Calculated properties

Tl3Pb (P63/mmc), (0001) surface, 11.2 Å film
functional: PBE
remark: doubtful
D(E) averaged from about 0.2 eV below to about 0.2 eV above E$_F$: 0.486 states/eV per atom

Hf2TiCN2 (Imm2), (010) surface, 6.8 Å film
functional: PBE+rVV10L
D(E) averaged from about 0.2 eV below to about 0.2 eV above E$_F$: 0.306 states/eV per atom

β-FeB (Pnma), (001) surface, 4.0 Å film
functional: PBEsol
D(E) averaged from about 0.2 eV below to about 0.2 eV above E$_F$: 0.401 states/eV per atom
spin polarization P close to the Fermi level: -34.13 %
max. atomic spin moment m$_s$: 2.300 μ_B

LaPd$_2$Ge$_2$(100) surface (I4/mmm, no. 139), t$_{film}$ = 8.8 Å
functional: PBE
D(E) averaged from about 0.2 eV below to about 0.2 eV above E$_F$: 0.646 states/eV per atom

W3Ag (Pm-3m), (111) surface, 9.2 Å film
functional: BLYP
D(E) averaged from about 0.2 eV below to about 0.2 eV above E$_F$: 0.946 states/eV per atom

HfNbS$_4$ (P2/m, no. 10), nanosheet, 1L
functional: RPBE
D(E) averaged from about 0.2 eV below to about 0.2 eV above E$_F$: 0.410 states/eV per atom

Hf$_3$N$_2$(11-20) surface (R3m, no. 160), t$_{film}$ = 6.4 Å
functional: PBE
D(E) averaged from about 0.2 eV below to about 0.2 eV above E$_F$: 0.772 states/eV per atom

rutile-type IrO$_2$(100) surface, t$_{film}$ = 9.0 Å
functional: PBE
D(E) averaged from about 0.2 eV below to about 0.2 eV above E$_F$: 0.708 states/eV per atom

3R-NbS2 (R3m), sheet, 3 layers
functional: rev-vdW-DF2
D(E) averaged from about 0.2 eV below to about 0.2 eV above E$_F$: 0.872 states/eV per atom

Li, film with its surfaces parallel to the (11-20) planes, roughly 8 Å in thickness, outermost Li sites occupied by Y
functional: LDA
D(E) averaged from about 0.2 eV below to about 0.2 eV above E$_F$: 1.519 states/eV per atom

Pt$_2$NiTe$_3$, film with its surfaces parallel to the (100) planes, approximately 8 Å thick, indexed in the ordered unit cell, with S on the outermost Te sites
functional: PBEsol
remark: doubtful
D(E) averaged from about 0.2 eV below to about 0.2 eV above E$_F$: 0.374 states/eV per atom

Ru$_2$Pt(001) surface (Immm, no. 71), t$_{film}$ = 12.4 Å
functional: LDA
D(E) averaged from about 0.2 eV below to about 0.2 eV above E$_F$: 1.472 states/eV per atom

FeCo2 (P-6m2), (11-20) surface, 7.3 Å film
functional: r²SCAN
remark: doubtful: the cells may differ in a second way, such as a distortion that only some of them made, so their differences needn't come from the stated change
D(E) averaged from about 0.2 eV below to about 0.2 eV above E$_F$: 0.682 states/eV per atom
spin polarization P close to the Fermi level: -56.18 %

LiPdGa$_2$(110) surface (Fm-3m, no. 225), t$_{film}$ = 6.6 Å
functional: rev-vdW-DF2
D(E) averaged from about 0.2 eV below to about 0.2 eV above E$_F$: 0.394 states/eV per atom

RhCo(11-20) surface (R-3m, no. 166), t$_{film}$ = 7.9 Å
functional: AM05
D(E) averaged from about 0.2 eV below to about 0.2 eV above E$_F$: 1.566 states/eV per atom
spin polarization P close to the Fermi level: -24.84 %
max. atomic spin moment m$_s$: 1.990 μ_B

TaWMo(100) surface (Fmm2, no. 42), t$_{film}$ = 6.4 Å
functional: PBE
D(E) averaged from about 0.2 eV below to about 0.2 eV above E$_F$: 1.331 states/eV per atom

NbC(110) surface (F-43m, no. 216), t$_{film}$ = 3.4 Å
functional: PW91
D(E) averaged from about 0.2 eV below to about 0.2 eV above E$_F$: 1.013 states/eV per atom

TaMo, film with its surfaces parallel to the (010) planes, ~14 Å thick ({110} of the parent cubic lattice), outermost Ta replaced by Nb
functional: PBE
D(E) averaged from about 0.2 eV below to about 0.2 eV above E$_F$: 0.765 states/eV per atom

InAg$_3$ (I4/mmm, no. 139)
functional: PBE
D(E) averaged from about 0.2 eV below to about 0.2 eV above E$_F$: 0.311 states/eV per atom
mean Fermi velocity ⟨v$_F$⟩: 11.55 10⁵ m/s

Hf$_3$Ge$_2$(100) surface (P4/mbm, no. 127), t$_{film}$ = 3.6 Å
functional: MS2
D(E) averaged from about 0.2 eV below to about 0.2 eV above E$_F$: 1.357 states/eV per atom

In(100) surface (I4/mmm, no. 139), t$_{film}$ = 5.0 Å
functional: PBEsol
remark: doubtful
D(E) averaged from about 0.2 eV below to about 0.2 eV above E$_F$: 0.558 states/eV per atom

MnP-type PtSi(001) surface, t$_{film}$ = 8.9 Å
functional: RPBE
D(E) averaged from about 0.2 eV below to about 0.2 eV above E$_F$: 0.428 states/eV per atom

Li$_2$MgTl(110) surface (Fm-3m, no. 225), t$_{film}$ = 4.7 Å
functional: optB86b-vdW
D(E) averaged from about 0.2 eV below to about 0.2 eV above E$_F$: 0.490 states/eV per atom

ordered Ge$_{0.5}$Si$_{0.5}$P(010) surface (Cm, no. 8), t$_{film}$ = 8.6 Å
functional: BLYP
D(E) averaged from about 0.2 eV below to about 0.2 eV above E$_F$: 0.247 states/eV per atom

MoSi2-type Hf2Cu (I4/mmm), (001) surface, 22.3 Å film
functional: r²SCAN
D(E) averaged from about 0.2 eV below to about 0.2 eV above E$_F$: 1.080 states/eV per atom

NiSi, (001) film, about 11 Å thick
functional: LDA
D(E) averaged from about 0.2 eV below to about 0.2 eV above E$_F$: 0.375 states/eV per atom

Mn$_2$ZnAl(110) surface (P4/mmm, no. 123), t$_{film}$ = 7.7 Å
functional: PBEsol
D(E) averaged from about 0.2 eV below to about 0.2 eV above E$_F$: 0.852 states/eV per atom
spin polarization P close to the Fermi level: -26.91 %
max. atomic spin moment m$_s$: 3.026 μ_B

ordered Ta$_{0.5}$Nb$_{0.5}$P (Imm2, no. 44)
functional: PBEsol
D(E) averaged from about 0.2 eV below to about 0.2 eV above E$_F$: 0.186 states/eV per atom

Ti$_3$Cr$_2$N$_5$(100) surface (C2/m, no. 12), t$_{film}$ = 12.6 Å
functional: PBEsol
D(E) averaged from about 0.2 eV below to about 0.2 eV above E$_F$: 0.484 states/eV per atom
spin polarization P close to the Fermi level: 13.65 %
max. atomic spin moment m$_s$: 1.921 μ_B

MoP$_2$(010) surface (Cmc2$_1$, no. 36), t$_{film}$ = 11.2 Å
functional: WC
D(E) averaged from about 0.2 eV below to about 0.2 eV above E$_F$: 0.256 states/eV per atom

ordered Ga$_{0.25}$Al$_{0.75}$ (P2$_1$/m, no. 11)
functional: PBEsol
D(E) averaged from about 0.2 eV below to about 0.2 eV above E$_F$: 0.394 states/eV per atom

CuSnO$_2$ (P4mm, no. 99)
functional: PBE+D3(BJ)
D(E) averaged from about 0.2 eV below to about 0.2 eV above E$_F$: 0.436 states/eV per atom
mean Fermi velocity ⟨v$_F$⟩: 3.378 10⁵ m/s